Calculated properties

Crystal & Space group & Case & Functional & Remark & Work function [eV] & measured \\
\hline
WMo$_2$Si$_6$ & C222 & (001) surface, 13.2 Å film & PBEsol & - & 4.28 & - \\
TiN & - & (001) surface, 16.8 Å film & PBE & - & 2.86 & TiN (Fm-3m): work function = 4.6 eV \\
cubic SrSi$_2$ & - & (001) surface, 4.9 Å film & PBE & - & 3.33 & - \\
WCoSi & Pnma & (100) surface, 12.0 Å film & PBE & - & 4.83 & - \\
Th2S3-type Ti$_2$O$_3$ & - & (001) surface, 16.4 Å film & LDA & doubtful & 3.85 & Ti2O3 (R-3c): work function = 3.9 eV (single crystal, (10-12) face, UHV cleaved) \\
layered LiMoO$_2$ & R$\bar{3}$m & (11$\bar{2}$0) surface, 4.1 Å film & PBEsol & - & 3.04 & - \\
Ta$_3$V$_2$C$_5$ & Immm & (001) surface, 23.0 Å film & PBEsol & - & 4.20 & - \\
α-MoSi2 & I4/mmm & (001) surface, 11.7 Å film & PBE & - & 4.45 & MoSi2 (I4/mmm): work function = 4.73 eV \\
HfSnS$_2$Se$_2$ & Pm & free-standing 2D crystal, 1 layer & PBE+D3(BJ) & doubtful & 5.80 & - \\
delta-WN & P$\bar{6}$m2 & (11$\bar{2}$0) surface, 10.0 Å film & PBE & - & 4.44 & WN (phase not stated): work function = 5 eV (capacitor top electrode material) \\
NiCu2Al & R-3m & (11-20) surface, 5.2 Å film & PBEsol & - & 4.31 & - \\
LuAl$_3$ & P6$_3$/mmc & (0001) surface, 6.9 Å film & r²SCAN & - & 3.83 & - \\